glassy InGaZnO4, Zn atom (neighbours O at 1.90, 1.97 and 2.03 Å; H at 1.78 Å; nearest metal Zn at 3.01 Å; 1.78 Å from the defect) at an O vacancy holding two H (charge +2; as one H on metal and a hydroxyl; the missing O was bonded to 3 In and 1 Zn; nearest metals In at 1.8 Å, Zn at 2.0 Å, In at 2.4 Å, In at 2.6 Å and Ga at 3.5 Å) / LAK on r2SCAN geometries (remark: such values missed their lab check; a learned potential made the glass; includes a lasting rearrangement of the glass) / quadrupole coupling C_Q of ⁶⁷Zn: -26.1 MHz / field-gradient asymmetry η: 0.63